Calculated properties

| crystal | space group | case | theory | remark | result | experimental value |
|---|---|---|---|---|---|---|
| ordered Nb₀.₅Ta₀.₅(1 0 0) surface | Cmmm | 8.2 Å film | GGA-PBEsol | - | computed band gap 0.0 eV | - |
| ZnO | P42/mnm | (100) surface, 11.0 Å film | PET-MAD-S 1.6 (machine-learned potential) | - | surface energy 0.8 J/m2 | - |
| BiSb₃Se₂Te₄ | Cm | - | PBE+D3(BJ) | - | volume 30 Å³/atom | - |
| Hf₂Ge(1 0 1) surface | I4/mcm | 4.1 Å film | GGA-PBEsol | - | surface energy 2.1 J/m2 | - |
| alpha-MoO3 | Pnma | sheet, 2 layers | optB88-vdW | - | ionization potential 8.7 eV | MoO3 (Pnma): ionisation energy 9.5 eV |
| CoPtGeSi(1 0 0) surface | Pmn2₁ | 7.0 Å film | GGA-PBEsol | - | mean distance to the nearest neighbour 2.301 Å; distance between the film's outermost nuclei 5.453 Å; shortest distance between two atoms 2.208 Å | - |
| LiCu3 | Pm-3m | - | GGA-PBEsol | - | formation energy 0.0 eV/atom | - |
| Ta₃Hf₃Ti₂Si₈ | Pmm2 | - | PET-OMat-S (machine-learned potential) | - | highest zone-centre vibration of the computed cell 378.6 cm⁻¹ | - |
| CoCu₂ | I4/mmm | - | PET-OMat-S (machine-learned potential) | - | lowest optical phonon at the zone centre (negative if imaginary) 146.4 cm⁻¹ | - |
| Zr₃GeO₈ | Cmmm | antimony incorporated on the zirconium sublattice (SbZr) (site 1 of 2), 1 in 12 | r²SCAN | - | computed widest gap near the Fermi level 2.297 eV; computed gap between filled and empty levels 0.000 eV | - |
| Ni₂Ga₃(0001) surface | P-3m1 | 14.8 Å film | GGA-PBEsol | - | work function 4.5 eV | - |
| Hf2TiCN2 | P3m1 | neutral Hf vacancy (next to 6 N), 24-atom cell, from the pure elements | GGA-PBE | - | formation energy 3.0 eV | - |
| Sb₂STe₂ | R3m | ultrathin sheet, 2 layers | HSE06@PBE | doubtful | electron affinity 5.2 eV | - |
| PtNiGe₂(0 1 0) surface | Pmc2₁ | 18.2 Å film | r2SCAN+rVV10 | doubtful: it includes the strain energy of another functional's geometry | surface energy 2.1 J/m2 | - |
| TiNi₂Al₃ | P-3m1 | - | PET-OMat-S (machine-learned potential) | - | volume 14 Å³/atom | - |
| CaTaFe₄ | F-43m | neutral vacant tantalum site (VTa), 24-atom cell, from the pure elements | MACE-MPA-0 (machine-learned potential) | - | formation energy 0.7 eV | - |
| In2TeSe | R3m | sheet, 2 layers | PBE+D3(BJ) | - | mean distance to the nearest neighbour 2.747 Å; height between the outermost atoms 13.99 Å; mean spacing of the layers 8.519 Å | - |
| TaNbO5 | Pmn21 | - | SevenNet-l3i5 (machine-learned potential) | - | volume 14 Å³/atom | - |
| ordered Sn₀.₅Ge₀.₅Se₀.₅Te₀.₅ | Pm | ultrathin sheet, 1 layer | rev-vdW-DF2 | - | hole mass (harmonic mean over directions) 0.144 m_e | - |
| carbon | R-3m | ultrathin sheet, 2 layers | rev-vdW-DF2 | - | cleavage energy 0.4 J/m2 | - |
| Au5Sn | R32 | Cu substituting for Au (next to 9 Au and 3 Sn), 20% Cu | revTPSS | - | density of states within about 0.4 eV of the Fermi level 0.269 states/eV per atom | - |
| CaCo₂P₂ | I4/mmm | - | r²SCAN | - | magnetic moment 0.3 μB/atom | - |
| BaTiO3 | Amm2 | Cl substituting for O (next to 1 Ti), under +0.5% of biaxial strain in the (001) plane, 8.33% Cl | GGA-PBE | - | computed widest gap near the Fermi level 1.901 eV; computed gap between filled and empty levels 0.000 eV | undoped BaTiO3 (perovskite, P4mm): band gap 3.22 eV |
| MgCdGa4O8 | F-43m | - | SevenNet-l3i5 (machine-learned potential) | - | volume 11 Å³/atom | - |
| copper diphosphide | P2₁/c | neutral vacant phosphorus site (VP) (5-fold site), 24-atom cell, P-rich | r²SCAN | - | formation energy 2.3 eV | - |
| Cd₆Te₃SSe₂ | Cm | - | SevenNet-l3i5 (machine-learned potential) | - | transverse speed of sound in a polycrystal 1.533 km/s; elastic Debye temperature 161.1 K | - |
| ZnTiAs₂S₈ | C2 | ultrathin sheet, 1 layer | r2SCAN+D3(BJ) | - | mean distance to the nearest neighbour 2.198 Å; height between the outermost atoms 3.870 Å; lattice constant a 8.102 Å; lattice constant b 10.86 Å | - |
| Ti₂TaPd₃Ge₃ | Amm2 | - | GGA-PBE | - | density of states within about 0.4 eV of the Fermi level 0.598 states/eV per atom | - |
| ordered Ge₁.₅SnSi₀.₅N₄ | Pm | - | PBEsol+D3 | - | formation energy -0.3 eV/atom | - |
| ScGaTa₂O₈ | Cm | - | r²SCAN | - | computed band gap 4.0 eV | - |
| HfTiSi2 | - | (010) film, about 10 Å thick (on the ordered crystal's own axes), with Ta for the outermost Hf | GGA-PBE | - | magnetic moment 0.0 μB/atom | - |
| SnSi₅C₆ | P3m1 | - | r²SCAN | - | lattice constant a 3.159 Å; lattice constant c 15.59 Å | - |